* CuIrHf (Cmcm, orthorhombic): r2SCAN formation energy -0.68 eV per atom
* CuRh2Sb (I4/mmm, tetragonal): r²SCAN+rVV10 spin polarisation of the current, negative for the minority spin 0.00 %, root-mean-square Fermi velocity 7.91 10⁵ m/s, lowest plasma frequency of any direction 5.15 eV, resistivity times mean free path 11.2 10⁻¹⁶ Ω m², resistivity times mean free path, along the best axis 7.4 10⁻¹⁶ Ω m², resistivity times mean free path, along the worst axis 15.0 10⁻¹⁶ Ω m²
* Ni7VSi16 (Fm-3m, cubic): r2SCAN largest atomic moment 0.43 μB, magnetisation 0.00 T, size of the spin polarisation at Fermi level 0.00 %, lead of parallel spins over the best other order -15 meV per magnetic atom
* Ir2Tm (Fd-3m, cubic), (100) facet, terminated at a different atomic plane: r2SCAN surface energy 2.29 J/m²
* AlNb2 (P4_2/mnm, tetragonal), (111) facet: r2SCAN surface energy 2.43 J/m²
* SnCdAg2Te4 (I-4, tetragonal): r2SCAN electronic permittivity by r2SCAN 11.26
* AlCaSr2O4F (Ima2, orthorhombic): r2SCAN density 4.48 g/cm³, energy above competing phases 12 meV/atom, cohesive energy 5.76 eV/atom
* WBi5Ag18Se18 (P1, triclinic): r²SCAN+rVV10 magnetic moment 0.02 μB per atom